Simulation summary

r²SCAN run on AlIn6Sb7 (R3m), ε_[1-100] = +1.5%, uniaxial finished: a-axis length = 4.646 Å, c-axis lattice parameter = 78.57 Å, mass per unit volume = 5.372 g/cc, average nearest-neighbor distance ⟨dNN⟩ = 2.804 Å, shortest In nearest-neighbour distance = 2.830 Å, distance from indium to the furthest atom in its first coordination sphere = 2.849 Å